Computed values

Pnma CoB(001) on Imma Zn2SnO4(011) [spinel (111)], fit 2
functional: r2SCAN+rVV10
remark: this method failed a lab check: work of separation
interfacial work of separation: 3.14 J/m²

CdGeN$_2$ (Pna2$_1$, No. 33)
functional: r2SCAN meta-GGA
average volume per atom: 13.1 Å³/atom

Im-3m Nb(110) on Pmn21 WTe2(001), fit 2
functional: r2SCAN+rVV10
interfacial work of separation: 1.56 J/m²
shortest distance across the interface: 2.70 Å
work function difference (Nb minus WTe$_2$): -0.0212 eV

P63/mmc Ti(0001) on R-3m PdCoO2(0001), fit 2
functional: r2SCAN+rVV10
interfacial work of separation: 6.50 J/m²
shortest distance across the interface: 2.32 Å
work function difference (Ti minus PdCoO$_2$): 0.169 eV

Cd$_2$SeTe(001)–Tb interface
functional: r2SCAN with HSE06 band edges
remark: this method failed a lab check: a barrier's change between two contacts on one III–V crystal; this method failed a lab check: a barrier's change between two nitrides or other such compounds on Si or Ge; 4f levels left out
n-type SBH: -0.154 eV
p-type SBH: 1.25 eV

I4/mmm KrF2(112) on Pnma AlO2H(100)
functional: r2SCAN+rVV10
interfacial work of separation: 0.377 J/m²
shortest distance across the interface: 2.29 Å
interfacial dipole energy: -0.0531 eV

Ir(001) on ZnO(10−10) (wurtzite structure)
functional: r2SCAN+rVV10
remark: this method failed a lab check: a work of adhesion's change between two substrates
interfacial work of separation: 2.28 J/m²
work of adhesion (capped at twice the metal surface energy): 2.28 J/m²
Young–Dupré contact angle: 111 deg

trigonal MgCl$_2$(0001)/B3 AlSb(100) interface, coincidence cell 2
functional: r2SCAN+rVV10
interfacial work of separation: 0.166 J/m²
shortest distance across the interface: 3.74 Å
interfacial dipole energy: -0.272 eV

cubic Li$_2$S(110)/monoclinic AlGa$_3$N$_4$(010) [wurtzite (11-20)] interface
functional: r2SCAN+rVV10
interfacial work of separation: 1.06 J/m²
shortest distance across the interface: 1.93 Å
interfacial dipole energy: -0.994 eV

P63mc ZnO(0001)A on P-6c2 BaTiSi3O9(0001)
functional: r2SCAN+rVV10
shortest distance across the interface: 1.55 Å
interfacial dipole energy: 0.168 eV

Pmn21 Ag3PSe4(010) on P21/m Zn3Mo2O9(001)
functional: r2SCAN+rVV10 with HSE06 band edges
valence band offset of Ag$_3$PSe$_4$ with respect to Zn$_3$Mo$_2$O$_9$: 1.82 eV
conduction band offset of Ag$_3$PSe$_4$ with respect to Zn$_3$Mo$_2$O$_9$: -1.25 eV

Ti$_4$C$_3$N (R$\bar{3}$m, No. 166)
functional: r2SCAN meta-GGA
B$_0$: 271 GPa

fcc Co(111) contact on B1 MgO(100)
functional: r2SCAN+rVV10 with HSE06 band edges
remark: this method failed a lab check: a barrier's change between two metals on one substrate
n-type SBH: 3.71 eV
p-type SBH: 2.98 eV

fcc Cu(100)/NaCl-type NaI(100) interface
functional: r2SCAN+rVV10
shortest distance across the interface: 2.84 Å
interfacial dipole energy: 1.24 eV

cubic BaMoO$_3$(110)/orthorhombic SrHfO$_3$(001) interface, coincidence cell 3
functional: r2SCAN+rVV10
remark: this method failed a lab check: work of separation
interfacial work of separation: 3.19 J/m²

titanium vanadium tungsten boride TiVWB$_6$ (P$\bar{6}$m2, No. 187)
functional: r2SCAN meta-GGA
average volume per atom: 8.3 Å³/atom